Task: estimate the r2SCAN+rVV10 result for Sn3PtS3Se5 [P3m1].
Answer: effective mass of electrons 0.49 mₑ

Task: estimate the SG4 result for ZrSn2S6 [P-3m1].
Answer: effective mass of electrons 0.62 mₑ

Task: estimate the PBEsol result for SbInF6 [R-3] (biaxial ε∥ = -1.5%, (0001) plane) (remark: doubtful).
Answer: effective mass of electrons 0.66 mₑ

Task: estimate the r2SCAN+D3(BJ) result for YOBr [R-3m] (on the lattice of YOCl).
Answer: effective mass of electrons 1.22 mₑ

Task: estimate the EV93 result for the potassium gallium bromide KGaBr6 [P1] (remark: doubtful).
Answer: effective mass of electrons 2.41 mₑ

Task: estimate the r2SCAN result for MgMnMo2O8 [P2] (-0.5% biaxial strain in the (010) plane).
Answer: effective mass of electrons 1.38 mₑ

Task: estimate the SOGGA result for Lu3In3Se2S4 [P1] (remark: doubtful).
Answer: effective mass of electrons 0.30 mₑ

Task: estimate the PBEsol result for wurtzite CdSe [P63mc] (-2.4% uniaxial strain along [1-100]).
Answer: effective mass of electrons 0.05 mₑ
In the lab, unstrained CdSe (wurtzite, P63mc) shows an electron mass of 0.13 m_e (300 K).

Q: What does r2SCAN+D4 give for C6H2B2Cl2S4 [P-1] (remark: doubtful)?
A: The effective mass of electrons is 1.87 mₑ.

Q: What does PBEsol give for Cs4Ag2PAs [Amm2] (-0.8% biaxial strain in the (100) plane) (remark: doubtful)?
A: The effective mass of electrons is 0.36 mₑ.

Q: What does r2SCAN give for Ca6HfS8 [Fm-3m] (+3% uniaxial strain along [111])?
A: The effective mass of electrons is 0.58 mₑ.

Task: estimate the rev-vdW-DF2 result for Sn5Se2I6 [C2/m].
Answer: effective mass of electrons 0.45 mₑ

Task: estimate the r2SCAN+D3(BJ) result for CIn4Cl6O [R3m].
Answer: effective mass of electrons 1.39 mₑ

Q: What does r2SCAN give for Ca2Cu2ZnO2S2 [I4/mmm] (biaxial ε∥ = +1.5%, (100) plane)?
A: The effective mass of electrons is 0.25 mₑ.

Task: estimate the PBEsol result for Si2PN3 [P21].
Answer: effective mass of electrons 0.52 mₑ

Q: What does r2SCAN+D3(BJ) give for C5FeO5 [C2/c] (1 GPa)?
A: The effective mass of electrons is 3.62 mₑ.

Task: estimate the PBEsol+U result for the lead zinc oxide PbZn2O3 [Immm] (10 GPa).
Answer: effective mass of electrons 0.93 mₑ

Q: What does LDA give for the magnesium ruthenium hydride Mg2RuH6 [Fm-3m] (6 GPa)?
A: The effective mass of electrons is 0.67 mₑ.

Task: estimate the r2SCAN+D3(BJ)-ATM result for C3H5N9 [P-1] (+1.5% biaxial strain in the (001) plane).
Answer: effective mass of electrons 2.44 mₑ

Task: estimate the SCAN result for Cs2ScAlC4O12 [P-1].
Answer: effective mass of electrons 1.91 mₑ

Q: What does r2SCAN give for Zr3SiO8 [I-42m]?
A: The effective mass of electrons is 1.50 mₑ.

Task: estimate the PBEsol result for the magnesium tin sulfide Mg2SnS4 [P-3m1].
Answer: effective mass of electrons 0.24 mₑ

Q: What does PBEsol give for the strontium lead antimonide Sr2PbSb2 [Cmc21] (remark: doubtful: the gap is so narrow that the bands may be inverted)?
A: The effective mass of electrons is 0.41 mₑ.

Q: What does r2SCAN give for AgSi2AsP2 [Cc]?
A: The effective mass of electrons is 0.28 mₑ.